DFT results

Calculations on the fcc Cu Σ27(115)[1$\bar{1}$0] symmetric tilt grain boundary with a solute Si atom (one solute atom per 1.00 nm²) with GGA-PBEsol (remark: the same calculation in r2SCAN missed its lab check) yield a solute binding energy at the most stable site relative to a substitutional site in bulk Cu, negative if bound of -0.13 eV.